Computed values

Q: What does PBEsol+SOC give for substitutional rhenium on the gallium site (site 2 of 2) in 3R-GaSe (12.5% Re) (remark: doubtful)?
A: The net spin moment of the cell is 0.015 μB and the largest spin moment on one atom is 0.008 μB.

Task: estimate the MS0 result for a neutral Ge-on-P antisite in AuGeP2 (space group I-42d) (32-atom cell).
Answer: density of states within about 0.4 eV of the Fermi level 0.380 states/eV per atom

Q: What does mTASK give for a (110) slab of ZrNiCuAl (space group F-43m) (8.6 Å film)?
A: The density of states within about 0.2 eV of the Fermi level is 0.500 states/eV per atom.

Task: estimate the SG4 result for a (001) slab of IrPTe (space group P213) (15.1 Å film).
Answer: ionization energy 4.84 eV

Task: estimate the DFT-PBEsol result for a (010) slab of HfTa2MoC4 (space group C2/m) (6.3 Å film).
Answer: density of states within about 0.2 eV of the Fermi level 0.382 states/eV per atom

Q: What does PET-OMAD-S+D3(BJ) (machine-learned potential) give for ordered BaGaAlSe2.5S1.5 (space group P1)?
A: The transverse speed of sound in a polycrystal is 2.006 km/s and the elastic Debye temperature is 225.9 K.

Task: estimate the DFT-r2SCAN result for a (110) slab of TaV2Ru (space group F-43m) (6.5 Å film).
Answer: mean distance to the nearest neighbour 2.580 Å, distance between the film's outermost nuclei 4.377 Å and shortest distance between two atoms 2.520 Å

Q: What does DFT-r2SCAN give for Fe2PtNi4 (space group Cm)?
A: The calculated band gap is 0.00 eV.